We ran LAK ΔSCF on r2SCAN geometries on an O atom (neighbours Ga at 1.81 Å (which has 4 O), Zn at 1.94 Å (5 O), Zn at 1.99 Å (3 O); 2.85 Å from the defect) at an O vacancy (charge 0; the missing O was bonded to 1 In, 1 Ga and 1 Zn; nearest metals In at 1.7 Å, Zn at 2.0 Å, Ga at 2.1 Å, Zn at 2.8 Å and Ga at 3.1 Å) in a-InGaZnO4 (cooling rate 3 K/ps) (remark: not checked against measurements; a learned potential made the glass; it may ionize in a larger cell) and found that its EB(O 1s) − ⟨EB(O 1s, defect-free film)⟩ is -0.58 eV.
When Si3H8 adsorbed on SiOCH model surface of methylated a-SiO2 (2.8 Si-CH3/nm², 1.4 OH/nm²) (1.45 nm² supercell) is calculated with transition-state theory on HSE06-D3(BJ)//r2SCAN+rVV10 (remark: not checked against measurements; one patch of a glass that a learned potential made; the slab may have a lower form), the log10 k_des (k_des in s⁻¹) for desorption of the intact molecule at 150 °C is 10.0, the log10 k_des (k_des in s⁻¹) for desorption of the intact molecule at 250 °C is 11.3, the log10 k_des (k_des in s⁻¹) for desorption of the intact molecule at 350 °C is 12.1 and the log10 k_des (k_des in s⁻¹) for desorption of the intact molecule at 450 °C is 12.7.
When the vacancy-vacancy pair (Va_Hf–Va_O) in m-hafnium(IV) oxide (charge -3, spin 1/2, on the O site with 3 Hf at a mean 2.08 Å, about C1 symmetry, nucleus: O with 2 Hf at 1.93 Å, 3.74 Å from the atom with the most spin) is calculated with HSE06, the ¹⁷O isotropic hyperfine coupling constant is -5.56 MHz, the anisotropic part b of the ¹⁷O hyperfine interaction (A∥ = a_iso + 2b) is -1.22 MHz, the ¹⁷O NQCC is 1.61 MHz, the quadrupolar asymmetry parameter ηQ is 0.70, the integrated spin magnetization in the atom's Voronoi volume is 0.025 electrons and the Ns↑ − Ns↓ in the atom's PAW sphere is 0.001 electrons.